| crystal | space group | case | method | result |
|---|---|---|---|---|
| calcium iridate | P6$_3$22 | Cr substitutional on Ir, 1 out of 6 | r²SCAN | density of states within about 0.4 eV of the Fermi level 0.320 states/eV per atom; spin polarisation near the Fermi level -52.36 %; net spin moment of the cell 0.999 μB; largest spin moment on one atom 1.869 μB |
| Al$_4$C$_6$Ti$_3$ | R-3m | Hf substitutional on Ti (site 2 of 2), 1 out of 12 | r²SCAN+SOC | density of states within about 0.4 eV of the Fermi level 0.153 states/eV per atom |
| Co$_2$Fe$_3$Ni$_6$Pt | Pmm2 | - | r²SCAN+rVV10 | density of states within about 0.4 eV of the Fermi level 0.546 states/eV per atom; spin polarisation near the Fermi level -48.52 %; largest spin moment on one atom 3.180 μB |
| hexagonal tantalum diboride | - | - | r²SCAN | density of states within about 0.4 eV of the Fermi level 0.309 states/eV per atom |
| Ge$_3$Nb$_5$ | P6$_3$/mcm | neutral O interstitial, 32 atoms per supercell | r²SCAN-L | density of states within about 0.4 eV of the Fermi level 0.619 states/eV per atom |
| Pd12CuSn3 | P4/mmm | - | HSEsol | density of states within about 0.4 eV of the Fermi level 0.472 states/eV per atom |
| PdMnNi3 | Imm2 | - | GGA-PBEsol | density of states within about 0.4 eV of the Fermi level 1.379 states/eV per atom; spin polarisation near the Fermi level -13.76 %; largest spin moment on one atom 3.210 μB |
| IrSnZr | P-62c | In substitutional on Sn, 1 out of 12 | r²SCAN-L | density of states within about 0.4 eV of the Fermi level 0.379 states/eV per atom |